First-principles data

Within r2SCAN, a (1 0 0)-oriented ZnInAlGeN4 surface (space group I-4) is found to have a surface formation energy of 2.4 J m-2.
Within r2SCAN, a (1 0 0)-oriented NaLiTlSb surface (space group P4/nmm) (remark: perhaps lowered by a distortion) is found to have a surface formation energy of 0.4 J m-2.
Within r2SCAN, the (120) surface of TeO2 (space group Fdd2) is found to have a surface formation energy of 0.5 J m-2.
Within r2SCAN, a (0 0 1)-oriented MgMnGe surface (space group P4/nmm) is found to have a surface formation energy of 0.8 J m-2.
Within r2SCAN, a (0 1 1)-oriented Li3AuZnAlAs3 surface (space group C222_1) is found to have a surface formation energy of 0.6 J m-2.
The (110) surface of (SF3)(BF4) (space group P213) was studied in r²SCAN+rVV10 (remark: perhaps lowered by a distortion), where its surface formation energy equals 0.1 J m-2.
Within r²SCAN+rVV10, a (3 1 0)-oriented TiNb2 surface (space group P2_1/m) is found to have a surface formation energy of 2.6 J m-2.
Within r²SCAN+U, a (01-12)-oriented delafossite CuInO2 surface is found to have a surface formation energy of 0.8 J m-2.
a (1 0 0)-oriented cubic SnP surface was studied in r2SCAN, where its surface formation energy equals 0.5 J m-2.
Within r2SCAN, a (10-10)-oriented LiBeSb surface (space group P6_3mc) is found to have a surface formation energy of 0.7 J m-2.
a (1 2 0)-oriented ZnMnS2 surface (space group Pmc2_1) was studied in r2SCAN, where its surface formation energy equals 0.5 J m-2.
Within r2SCAN, a (1 1 0)-oriented ZrPd2 surface (space group I4/mmm) is found to have a surface formation energy of 1.5 J m-2.
Within r²SCAN+rVV10, a (10-14)-oriented MgCdI4 surface (space group P-3m1) is found to have a surface formation energy of 0.2 J m-2.
a (1 0 2)-oriented CdZnAs4 surface (space group Pc) was studied in r²SCAN+rVV10, where its surface formation energy equals 0.6 J m-2.
a (2 1 0)-oriented CuBSe2 surface (space group Pna2_1) was studied in r2SCAN (remark: may be polar), where its surface formation energy equals 0.4 J m-2.
a (1 1 1)-oriented Mg4P6N12Te surface (space group I-43m) was studied in r2SCAN (remark: may be polar), where its surface formation energy equals 2.2 J m-2.
Within r2SCAN, a (11-24)-oriented LaPdAs surface (space group P6_3/mmc) is found to have a surface formation energy of 1.0 J m-2.
The (001) surface of YHfZr4GeNbO16 (space group P-42m) was studied in r2SCAN, where its surface formation energy equals 1.1 J m-2.
a (0 1 0)-oriented LaY3Rh3PtSbTe3 surface (space group Amm2) was studied in r²SCAN+rVV10, where its surface formation energy equals 1.3 J m-2.
Within r2SCAN, a (1 0 0)-oriented elpasolite-type Cs2AgInF6 surface is found to have a surface formation energy of 0.4 J m-2.
a (10-14)-oriented Cs2W6Br3Cl11 surface (space group R3) was studied in r2SCAN (remark: perhaps lowered by a distortion), where its surface formation energy equals 0.1 J m-2.
a (2 1 0)-oriented spinel CdIn2Se4 surface (space group Fd-3m) was studied in r²SCAN+rVV10, where its surface formation energy equals 0.6 J m-2.
Within r²SCAN+rVV10, a (1 1 -2)-oriented K2HgZn2SnTe6 surface (space group C2/c) is found to have a surface formation energy of 0.3 J m-2.
a (10-10)-oriented GaAl4N5 surface (space group P3m1) was studied in r2SCAN, where its surface formation energy equals 2.3 J m-2.
Within r2SCAN, a (1 0 3)-oriented Fe2Zn surface (space group Immm) is found to have a surface formation energy of 1.9 J m-2.
Within LDA, the (10-11) surface of Sc2WOs3 (space group P63/mmc) is found to have a surface formation energy of 2.8 J m-2.
Within r2SCAN, a (1 0 2)-oriented Pr4W8Si8C3 surface (space group P4/mmm) is found to have a surface formation energy of 1.9 J m-2.
Within r2SCAN, a (11-20)-oriented La3Cu3BiAs3 surface (space group R3c) is found to have a surface formation energy of 0.9 J m-2.
The (0001) surface of AgScP2Se6 (space group P-31c) was studied in r²SCAN+rVV10, where its surface formation energy equals 0.1 J m-2.
a (11-28)-oriented Hf3VB8 surface (space group P6/mmm) was studied in LDA, where its surface formation energy equals 3.3 J m-2.
a (10-11)-oriented ZnAl10O16 surface (space group R3m) was studied in r2SCAN (remark: may be polar), where its surface formation energy equals 1.8 J m-2.
The (301) surface of SrLa2O4 (space group I-42d) was studied in r2SCAN (remark: perhaps lowered by a distortion), where its surface formation energy equals 1.0 J m-2.